Zr2RhNiCu2In2 (P-4m2, #115) by r2SCAN -> formation energy -0.4 eV per atom
Mg3Cu4Al (I4/mmm, #139) by PET-OMat-S (machine-learned potential) -> G_H 41.89 GPa, isotropic Young's modulus in the Voigt–Reuss–Hill (VRH) scheme 106.8 GPa, elastic tensor component C11 156.4 GPa, elastic tensor component C12 16.73 GPa, elastic tensor component C13 65.60 GPa, elastic tensor component C33 103.5 GPa
YMn3Ni2 (P6/mmm, #191) by r2SCAN (remark: not the ground state) -> N(E) within ~0.2 eV of E_F 0.503 states/eV per atom, spin polarisation in the vicinity of the Fermi level -38.18 %, largest local magnetic moment (spin contribution) 3.430 μB
Sn2Zr2S7Se (P3m1, #156) by rev-vdW-DF2 -> average electron effective mass 0.59 m_0
FePt2Zn (P4/mmm, #123) by PBEsol -> K_0 217 GPa
C50H56F4N4S2 (P-1, #2) by PBEsol+D3(BJ) (remark: doubtful) -> hole effective mass m_h* harmonically averaged over directions 4.572 m_0
CuS (P21/c), on the lattice of AuS by BEEF-vdW -> N(E) within ~0.4 eV of E_F 0.594 states/eV per atom
Sb4Se2S3 (C2/c) by r2SCAN+rVV10 -> lowest photon energy hν with α ≥ 10 μm⁻¹ 1.585 eV, power reflection coefficient at 589 nm 38.50 %, RI at 589 nm 3.877, RI at 193 nm 1.420, 193 nm extinction coefficient 1.816
Ta3W2Ru (Cmmm) by LDA (remark: doubtful: it includes the strain energy of another functional's geometry) -> formation energy -0.2 eV per atom
HgMg3STe3 (R3m, #160) by MACE-MPA-0 (machine-learned potential) -> K_0 37 GPa
TaTiW2Mo2 (I4/mmm, #139) by r2SCAN+D3(BJ)-ATM -> N(E) within ~0.4 eV of E_F 0.771 states/eV per atom
CdBi2O4 (C2/m, #12) by PBEsol -> transverse sound velocity v_t of the polycrystalline aggregate 1.582 km/s, Debye temperature Θ_D from the average sound velocity 210.8 K
Ni4Ru3Al (Pmmm, #47), +1.5% (001) biaxial strain by PET-OMAD-S (machine-learned potential) -> strain energy per atom 5.248 meV per atom, average in-plane stress (tensile positive) 4.563 GPa
Ir2BC3 (Fmm2, #42) by PBEsol -> mean atomic volume 9 Å3/atom
InAl3SbAs3 (P3m1, #156), in the GaAl3SbAs3 lattice by PET-OMat-S (machine-learned potential) -> G_H 29.00 GPa, isotropic Young's modulus in the Voigt–Reuss–Hill (VRH) scheme 76.56 GPa, elastic tensor component C11 111.1 GPa, elastic tensor component C12 54.29 GPa, elastic tensor component C13 42.64 GPa, elastic tensor component C33 137.0 GPa
LiSbO2 (P4/nmm) by LDA -> average electron effective mass 0.26 m_0